Calculated properties

Calculations on LiNi2P2 (I4/mmm) (+4.5% biaxial strain in the (001) plane, other dimensions held) with GGA-PBEsol yield a minimum optical phonon frequency ω_min at the Γ point (imaginary modes negative) of 127.4 cm⁻¹. Calculations on GaVO4 (Cmcm) with HSE yield a calculated electronic band gap of 4.88 eV. Calculations on Ag2GaAlSe4 (I-4) with HSE yield a calculated electronic band gap of 1.85 eV. Calculations on rhombohedral CdB₂PbO₆ (R-3) (-1.2% biaxial strain in the (10-10) plane) with M06-SX yield a calculated direct band gap of 3.982 eV.